scalar-relativistic Hartree-Fock predicts that a neutral Cl atom interacting with a neutral Zr atom in vacuum (lowest-lying state found, measured from the free-atom dissociation limit) (remark: not checked against measurements) has a pair potential V(r) at r = 2 Å of -1.998 eV.
scalar-relativistic LDA gives an isolated pair of neutral Ne and Ti atoms (lowest electronic state found, relative to the separate atoms) (remark: not checked against measurements) a pair potential V(r) at r = 0.9 Å of 66.32 eV, a pair potential V(r) at r = 1 Å of 43.86 eV, a pair potential V(r) at r = 1.1 Å of 28.45 eV, a pair potential V(r) at r = 1.2 Å of 18.02 eV, a pair potential V(r) at r = 1.3 Å of 11.22 eV and a pair potential V(r) at r = 1.4 Å of 6.913 eV.
scalar-relativistic MP2 predicts that a neutral Ru atom interacting with a neutral In atom in vacuum (lowest-lying state found, measured from the free-atom dissociation limit) (remark: not checked against measurements) has a pair potential V(r) at r = 2 Å of 0.614 eV, a pair potential V(r) at r = 2.2 Å of -1.725 eV and a pair potential V(r) at r = 2.4 Å of -1.769 eV.
scalar-relativistic ωB97M-V gives a neutral Ti atom interacting with a neutral Sb atom in vacuum (lowest-lying state found, measured from the free-atom dissociation limit) (remark: not checked against measurements) a pair potential V(r) at r = 2 Å of 1.215 eV, a pair potential V(r) at r = 2.2 Å of -0.577 eV and a pair potential V(r) at r = 2.4 Å of -1.202 eV.
scalar-relativistic PBE0 predicts that a neutral Rh atom interacting with a neutral I atom in vacuum (lowest-lying state found, measured from the free-atom dissociation limit) (remark: not checked against measurements) has a pair potential V(r) at r = 0.35 Å of 8961.5 eV, a pair potential V(r) at r = 0.4 Å of 6193.5 eV, a pair potential V(r) at r = 0.45 Å of 4481.1 eV, a pair potential V(r) at r = 0.5 Å of 3334.5 eV, a pair potential V(r) at r = 0.6 Å of 1898.3 eV and a pair potential V(r) at r = 0.7 Å of 1095.0 eV.
scalar-relativistic r2SCAN gives a neutral Na atom interacting with a neutral Pt atom in vacuum (lowest-lying state found, measured from the free-atom dissociation limit) (remark: not checked against measurements) a pair potential V(r) at r = 0.25 Å of 8170.2 eV, a pair potential V(r) at r = 0.3 Å of 5218.6 eV, a pair potential V(r) at r = 0.35 Å of 3501.5 eV, a pair potential V(r) at r = 0.4 Å of 2445.0 eV, a pair potential V(r) at r = 0.45 Å of 1750.6 eV and a pair potential V(r) at r = 0.5 Å of 1272.4 eV.
scalar-relativistic Hartree-Fock gives an isolated pair of neutral Br and Mo atoms (lowest electronic state found, relative to the separate atoms) (remark: not checked against measurements) a pair potential V(r) at r = 0.3 Å of 9230.7 eV, a pair potential V(r) at r = 0.35 Å of 6153.5 eV, a pair potential V(r) at r = 0.4 Å of 4297.6 eV, a pair potential V(r) at r = 0.45 Å of 3135.2 eV, a pair potential V(r) at r = 0.5 Å of 2252.9 eV and a pair potential V(r) at r = 0.6 Å of 1206.7 eV.
scalar-relativistic ωB97M-V predicts that a neutral Na atom interacting with a neutral Si atom in vacuum (lowest-lying state found, measured from the free-atom dissociation limit) (remark: not checked against measurements) has a pair potential V(r) at r = 2.4 Å of -1.100 eV.
scalar-relativistic LDA gives a neutral Li atom interacting with a neutral Tl atom in vacuum (lowest-lying state found, measured from the free-atom dissociation limit) (remark: not checked against measurements; lacks spin-orbit coupling, which matters here) a pair potential V(r) at r = 2.2 Å of -0.465 eV and a pair potential V(r) at r = 2.4 Å of -0.783 eV.
scalar-relativistic PBE0 predicts that a neutral Cu atom interacting with a neutral Pd atom in vacuum (lowest-lying state found, measured from the free-atom dissociation limit) (remark: not checked against measurements) has a pair potential V(r) at r = 2.2 Å of -1.283 eV.
scalar-relativistic MP2 gives a neutral He atom interacting with a neutral Al atom in vacuum (lowest-lying state found, measured from the free-atom dissociation limit) (remark: not checked against measurements) a pair potential V(r) at r = 0.25 Å of 429.8 eV, a pair potential V(r) at r = 0.3 Å of 301.8 eV, a pair potential V(r) at r = 0.35 Å of 224.7 eV, a pair potential V(r) at r = 0.4 Å of 174.1 eV, a pair potential V(r) at r = 0.45 Å of 137.1 eV and a pair potential V(r) at r = 0.5 Å of 108.0 eV.
scalar-relativistic Hartree-Fock predicts that a neutral Al atom interacting with a neutral S atom in vacuum (lowest-lying state found, measured from the free-atom dissociation limit) (remark: not checked against measurements) has a pair potential V(r) at r = 0.9 Å of 84.37 eV, a pair potential V(r) at r = 1 Å of 58.08 eV, a pair potential V(r) at r = 1.1 Å of 39.94 eV, a pair potential V(r) at r = 1.2 Å of 26.58 eV, a pair potential V(r) at r = 1.3 Å of 16.65 eV and a pair potential V(r) at r = 1.4 Å of 9.508 eV.
scalar-relativistic r2SCAN predicts that a neutral H atom interacting with a neutral B atom in vacuum (lowest-lying state found, measured from the free-atom dissociation limit) (remark: not checked against measurements) has a pair potential V(r) at r = 0.25 Å of 112.5 eV, a pair potential V(r) at r = 0.3 Å of 80.54 eV, a pair potential V(r) at r = 0.35 Å of 58.64 eV, a pair potential V(r) at r = 0.4 Å of 42.94 eV, a pair potential V(r) at r = 0.45 Å of 31.37 eV and a pair potential V(r) at r = 0.5 Å of 22.72 eV.
scalar-relativistic PBE0 predicts that a neutral He atom interacting with a neutral Ti atom in vacuum (lowest-lying state found, measured from the free-atom dissociation limit) (remark: not checked against measurements) has a pair potential V(r) at r = 1.2 Å of 5.648 eV, a pair potential V(r) at r = 1.3 Å of 3.573 eV, a pair potential V(r) at r = 1.4 Å of 2.230 eV, a pair potential V(r) at r = 1.5 Å of 1.402 eV, a pair potential V(r) at r = 1.6 Å of 0.902 eV and a pair potential V(r) at r = 1.8 Å of 0.433 eV.
scalar-relativistic CCSD(T) gives an isolated pair of neutral P atoms (lowest electronic state found, relative to the separate atoms) (remark: not checked against measurements) a pair potential V(r) at r = 0.4 Å of 1110.3 eV, a pair potential V(r) at r = 0.45 Å of 813.3 eV, a pair potential V(r) at r = 0.5 Å of 598.9 eV, a pair potential V(r) at r = 0.6 Å of 343.1 eV, a pair potential V(r) at r = 0.7 Å of 211.0 eV and a pair potential V(r) at r = 0.8 Å of 137.0 eV.
scalar-relativistic LDA gives a neutral K atom interacting with a neutral As atom in vacuum (lowest-lying state found, measured from the free-atom dissociation limit) (remark: not checked against measurements) a pair potential V(r) at r = 1.8 Å of 3.588 eV, a pair potential V(r) at r = 2 Å of 1.364 eV, a pair potential V(r) at r = 2.2 Å of 0.209 eV, a pair potential V(r) at r = 2.4 Å of -0.716 eV and a pair potential V(r) at r = 2.6 Å of -1.213 eV.
scalar-relativistic PBE0 gives a neutral F atom interacting with a neutral Na atom in vacuum (lowest-lying state found, measured from the free-atom dissociation limit) (remark: not checked against measurements) a pair potential V(r) at r = 0.1 Å of 7566.5 eV, a pair potential V(r) at r = 0.125 Å of 5307.7 eV, a pair potential V(r) at r = 0.15 Å of 3915.6 eV, a pair potential V(r) at r = 0.2 Å of 2366.4 eV, a pair potential V(r) at r = 0.25 Å of 1547.9 eV and a pair potential V(r) at r = 0.3 Å of 1045.6 eV.
scalar-relativistic MP2 predicts that a free pair of neutral ruthenium atoms (lowest-lying state found, measured from the free-atom dissociation limit) (remark: not checked against measurements) has a pair potential V(r) at r = 1.1 Å of 107.4 eV and a pair potential V(r) at r = 1.2 Å of 61.72 eV.
scalar-relativistic ωB97M-V gives an isolated pair of neutral Tl and Bi atoms (lowest electronic state found, relative to the separate atoms) (remark: not checked against measurements; lacks spin-orbit coupling, which matters here) a pair potential V(r) at r = 2 Å of 5.314 eV, a pair potential V(r) at r = 2.2 Å of 1.697 eV, a pair potential V(r) at r = 2.4 Å of -0.172 eV and a pair potential V(r) at r = 2.6 Å of -0.937 eV.
scalar-relativistic ωB97M-V predicts that a neutral V atom interacting with a neutral Zn atom in vacuum (lowest-lying state found, measured from the free-atom dissociation limit) (remark: not checked against measurements) has a pair potential V(r) at r = 1.2 Å of 36.67 eV, a pair potential V(r) at r = 1.3 Å of 24.36 eV, a pair potential V(r) at r = 1.4 Å of 16.48 eV, a pair potential V(r) at r = 1.5 Å of 11.25 eV, a pair potential V(r) at r = 1.6 Å of 7.699 eV and a pair potential V(r) at r = 1.8 Å of 3.604 eV.
scalar-relativistic Hartree-Fock gives a neutral Fe atom interacting with a neutral Tc atom in vacuum (lowest-lying state found, measured from the free-atom dissociation limit) (remark: not checked against measurements) a pair potential V(r) at r = 0.25 Å of 11334.7 eV, a pair potential V(r) at r = 0.3 Å of 7327.2 eV, a pair potential V(r) at r = 0.35 Å of 4904.8 eV, a pair potential V(r) at r = 0.4 Å of 3420.5 eV, a pair potential V(r) at r = 0.45 Å of 2442.4 eV and a pair potential V(r) at r = 0.5 Å of 1787.8 eV.
scalar-relativistic r2SCAN gives a neutral Ga atom interacting with a neutral Pb atom in vacuum (lowest-lying state found, measured from the free-atom dissociation limit) (remark: not checked against measurements; lacks spin-orbit coupling, which matters here) a pair potential V(r) at r = 1.8 Å of 4.897 eV, a pair potential V(r) at r = 2 Å of 1.052 eV, a pair potential V(r) at r = 2.2 Å of -0.953 eV and a pair potential V(r) at r = 2.4 Å of -1.863 eV.
scalar-relativistic LDA predicts that a neutral Fe atom interacting with a neutral Te atom in vacuum (lowest-lying state found, measured from the free-atom dissociation limit) (remark: not checked against measurements) has a pair potential V(r) at r = 0.7 Å of 637.8 eV, a pair potential V(r) at r = 0.8 Å of 391.8 eV, a pair potential V(r) at r = 0.9 Å of 247.8 eV, a pair potential V(r) at r = 1 Å of 157.8 eV, a pair potential V(r) at r = 1.1 Å of 98.29 eV and a pair potential V(r) at r = 1.2 Å of 61.70 eV.
scalar-relativistic CCSD(T) predicts that a free pair of neutral argon atoms (lowest-lying state found, measured from the free-atom dissociation limit) (remark: the same calculation in r2SCAN missed its lab check on noble gases' repulsion below 80 eV) has a pair potential V(r) at r = 1.2 Å of 47.06 eV, a pair potential V(r) at r = 1.3 Å of 36.14 eV, a pair potential V(r) at r = 1.4 Å of 27.98 eV, a pair potential V(r) at r = 1.5 Å of 21.25 eV, a pair potential V(r) at r = 1.6 Å of 15.93 eV and a pair potential V(r) at r = 1.8 Å of 8.671 eV.